First-principles data

## O vacancy with added 2 H near the interface of nitrided SiO2 on the polar faces of 4H-SiC, 0.9 Å into the amorphous SiO2 from interface 1, the Si face, (0001), of 4H-SiC against nitrided SiO2
DFT (r2SCAN) results
remark: one site in one model; one charge is only metastable; the passivant doesn't stay bonded at the defect; the same calculation in HSE06 missed its lab check
position of the +4/+3 charge transition level relative to the valence-band maximum of 4H-SiC: -0.62 eV
position of the +4/+2 charge transition level relative to the valence-band maximum of 4H-SiC: -1.85 eV
position of the +3/+2 charge transition level relative to the valence-band maximum of 4H-SiC: -3.08 eV